## chromium phosphorus tetrasulfide, atomically thin sheet
DFT-HSE06 results
E_vac − E_CBM: 4.43 eV

## CdI2, sheet, -1% biaxial strain in its plane
HSE06@PBE results
E_vac − E_CBM: 3.55 eV

## In2ScSbSe2Te4, atomically thin sheet, in the Bi2ScSbSe2Te4 lattice
DFT-PBE results
remark: doubtful
E_vac − E_CBM: 5.23 eV

## diantimony trisulfide, atomically thin sheet
DFT (LDA) results
E_vac − E_CBM: 5.28 eV

## AuCuO4F2, atomically thin sheet
DFT-r2SCAN results
E_vac − E_CBM: 6.04 eV

## H2ZnO2, sheet, +2% biaxial strain in its plane
DFT-PBE results
E_vac − E_CBM: 1.61 eV

## Hf6S10TeSe, atomically thin sheet, under an in-plane biaxial strain of +3%
PW91 results
E_vac − E_CBM: 5.05 eV

## SnSeTe, atomically thin sheet
DFT-r2SCAN results
E_vac − E_CBM: 5.24 eV